DFT results

| Crystal | Symmetry | Case | Method | Remark | net magnetization [Bohr magnetons per atom] |
|---|---|---|---|---|---|
| tetragonal Fe8Sn | I4/mmm, no. 139 | - | r2SCAN | - | 2.30 |
| tetragonal Co5Mo4V | P4/mmm, no. 123 | at the lattice parameters of Nb4VCo5 | PBEsol | doubtful | 0.19 |
| trigonal Co7Ni2Pt | P3m1, no. 156 | - | MVS | - | 1.48 |
| tetragonal CrLi2O4Pb | I-42m, no. 121 | - | SCAN | - | 0.25 |
| cubic TaTi2 | Fd-3m, no. 227 | - | PBEsol | - | 0.49 |
| monoclinic FeHOSe | Pm, no. 6 | - | PBEsol | - | 0.02 |
| orthorhombic MnNiPtRh | Pmmm, no. 47 | - | LDA | - | 0.92 |
| monoclinic Ag3IrNiPt2 | Cm, no. 8 | at the lattice parameters of IrNiCu2Ag3 | HSE06 | doubtful: the cell isn't fully relaxed | 0.28 |
| orthorhombic Cr3Pt13 | Amm2, no. 38 | - | PBEsol | not the ground state | 0.44 |
| trigonal Fe2Pt7 | P-31m, no. 162 | +1.5% uniaxial deformation along [0001], cell otherwise fixed | PBEsol | - | 0.94 |
| tetragonal Co2GeNi2Si | P4mm, no. 99 | - | PBEsol+SOC | - | 0.12 |
| hexagonal C3In3Ti | P6_3/mmc, no. 194 | at the lattice parameters of ScIn3C3 | PBEsol | - | 0.13 |
| rhombohedral Ca3NiO6Ti | R-3c, no. 167 | at the lattice parameters of Ca3NiMnO6 | r2SCAN | - | 0.18 |
| Sc3CoPt2 | P4/mmm | - | MGGAC | - | 0.15 |
| rhombohedral Fe3MnPb4 | R3, no. 146 | - | LDA | - | 1.27 |
| cubic KO6RbU2 | Fm-3m, no. 225 | +3% uniaxial deformation along [111] | LDA+U | - | 0.20 |